Calculated properties

Within PBEsol+DMFT, CrGaAl2 (I4/mmm) is found to have a maximum long-time d-shell magnetic moment in the paramagnetic phase of 1.654 Bohr magnetons and a largest instantaneous d-shell magnetic moment of 2.477 Bohr magnetons.